Calculated properties

crystal; case; functional; remark; log10 of the equilibrium fractional coverage by the intact molecule at 250 °C, ignoring reactions
clean Ru(0001); "(cyclopentadienyl)tris(dimethylamido)hafnium adsorbed on a full inhibitor layer of benzaldehyde (bound by benzaldehyde → C7H5O* + ½ H2; 2.5 per nm²), less one molecule per cell,, 1.57 nm² supercell, gas pressure 10 Pa"; transition-state theory on r2SCAN+rVV10; "not checked against measurements; with estimated vibrations"; -4.6
methyl-terminated amorphous SiO₂ with residual OH (2.8 Si-CH₃ and 1.4 OH per nm²), a model of SiOCH; "tricarbonyl(2,3-dimethylbutadiene)ruthenium adsorbed on a full inhibitor layer of (dimethylamino)trimethylsilane (bound by SiMe3(NMe2) + H* → SiC3H9* + C2H7N; 0.7 per nm²), 1.45 nm² supercell, gas pressure 10 Pa"; transition-state theory on rev-vdW-DF2//r2SCAN+rVV10; "not checked against measurements; one patch of a glass that a learned potential made; the slab may have a lower form; with estimated vibrations"; -10.9
clean W(110); "(cyclopentadienyl)tris(dimethylamido)hafnium adsorbed on a full inhibitor layer of aniline (bound by aniline → C6H6N* + ½ H2; 2.0 per nm²), less one molecule per cell,, 1.48 nm² supercell, gas pressure 10 Pa"; transition-state theory on optB88-vdW//r2SCAN+rVV10; "not checked against measurements; with estimated vibrations"; -0.8
OH-terminated amorphous HfO₂ (6.7 OH nm⁻²); "tetrakis(tert-butoxo)hafnium adsorbed on a full inhibitor layer of ethanol (bound by EtOH + OH* → C2H5O* + H2O; 5.9 per nm²), 1.19 nm² supercell, gas pressure 10 Pa"; transition-state theory on HSE06-D3(BJ)//r2SCAN+rVV10; "not checked against measurements; crowded by its periodic images; one patch of a glass that a learned potential made; with estimated vibrations"; -7.3
clean Mo(110); 2,2,6,6-tetramethyl-3,5-heptanedione (enol) adsorbed, 1.54 nm² supercell, gas pressure 10 Pa; transition-state theory on r2SCAN+rVV10; -; 0.0
bare (100) face of TiN; "tricarbonyl(2,3-dimethylbutadiene)ruthenium adsorbed on a full inhibitor layer of butylphosphonic acid (bound by BuPO3H2 → PC4H10O3* + ½ H2; 5.6 per nm²), less one molecule per cell,, 1.78 nm² supercell, gas pressure 10 Pa"; transition-state theory on r2SCAN+rVV10; "not checked against measurements; its electronic state is in doubt; with estimated vibrations"; -9.7
OH-terminated amorphous Al₂O₃ (7.2 OH nm⁻²); "Mo(CO)6 adsorbed on a full inhibitor layer of CF3COOH (bound by CF3COOH + OH* → C2O2F3* + H2O; 3.6 per nm²), less one molecule per cell,, 1.11 nm² supercell, gas pressure 10 Pa"; transition-state theory on optB88-vdW//r2SCAN+rVV10; "not checked against measurements; one patch of a glass that a learned potential made; the slab has a lower form; with estimated vibrations"; -1.8
amorphous Si3N4 with 4.3 NH2 and 4.3 NH per nm²; octylphosphonic acid adsorbed, 2.33 nm² cell, gas at 10 Pa; transition-state theory on r2SCAN+rVV10; "not checked against measurements; one patch of a glass that a learned potential made; the slab has a lower form"; -0.2
OH-terminated amorphous Ta₂O₅ (4.7 OH nm⁻²); "HfCl4 adsorbed on a full inhibitor layer of acetic acid (bound by AcOH + OH* → C2H3O2* + H2O; 3.9 per nm²), less one molecule per cell,, 1.27 nm² supercell, gas pressure 10 Pa"; transition-state theory on HSE06-D3(BJ)//r2SCAN+rVV10; "not checked against measurements; one patch of a glass that a learned potential made; the slab has a lower form; with estimated vibrations"; 0.0